antipolar orthorhombic (Pbca) HfO2 with La on 6.25% of the cation sites and compensating vacancies on 1.56% of the O sites, clamped to the polar phase's (111) plane at +2% biaxial strain, in its own lowest orientation, one quasi-random Hf30La2O63 cell | HSE06 on r2SCAN+rVV10 geometries (remark: not checked against measurements) | shift of the highest occupied level from its position in the polar Pca2_1 film, using anion alignment -0.04 eV | CBO with respect to the polar Pca21 film, aligned at the anions 0.67 eV
antipolar orthorhombic (Pbca) HfO2 with Y on 6.25% of the cation sites and compensating vacancies on 1.56% of the O sites, clamped to the polar phase's (111) plane at +3% biaxial strain, in its own lowest orientation, one quasi-random Hf30Y2O63 cell | HSE06 on r2SCAN+rVV10 geometries (remark: not checked against measurements) | shift of the highest occupied level from its position in the polar Pca2_1 film, using anion alignment -0.06 eV | CBO with respect to the polar Pca21 film, aligned at the anions 0.45 eV
monoclinic (P21/c) Hf0.5Zr0.5O2 with Ba on 3.12% of the cation sites and compensating vacancies on 1.56% of the O sites, clamped to the polar phase's (111) plane at -1% biaxial strain, in its own lowest orientation, one quasi-random Zr16Hf15BaO63 cell | HSE06 on r2SCAN+rVV10 geometries (remark: not checked against measurements; the monoclinic phase is strongly distorted) | shift of the highest occupied level from its position in the polar Pca2_1 film, using anion alignment -0.02 eV | CBO with respect to the polar Pca21 film, aligned at the anions 0.18 eV
Sc-doped m-HfO₂ (P21/c), 6.25 cat% Sc, with 1.56% compensating O vacancies, clamped to the polar phase's (001) plane at 0% biaxial strain, in its own lowest orientation, one quasi-random Hf30Sc2O63 cell | HSE06 on r2SCAN+rVV10 geometries (remark: not checked against measurements) | shift of the highest occupied level from its position in the polar Pca2_1 film, using anion alignment -0.07 eV | CBO with respect to the polar Pca21 film, aligned at the anions 0.14 eV
non-polar Pbcn phase of HfO₂ with 6.25% of the cations replaced by Y and 6.25% by Nb, clamped to the polar phase's (001) plane at -2% biaxial strain, in its own lowest orientation, one quasi-random Hf28Y2Nb2O64 cell | HSE06 on r2SCAN+rVV10 geometries (remark: not checked against measurements) | shift of the highest occupied level from its position in the polar Pca2_1 film, using anion alignment -0.40 eV | CBO with respect to the polar Pca21 film, aligned at the anions 0.11 eV
Sr-doped m-HfO₂ (P21/c), 6.25 cat% Sr, with 3.12% compensating O vacancies, clamped to the polar phase's (111) plane at +2% biaxial strain, in its own lowest orientation, one quasi-random Hf30Sr2O62 cell | HSE06 on r2SCAN+rVV10 geometries (remark: not checked against measurements; the polar phase is strongly distorted) | shift of the highest occupied level from its position in the polar Pca2_1 film, using anion alignment -0.01 eV | CBO with respect to the polar Pca21 film, aligned at the anions -0.50 eV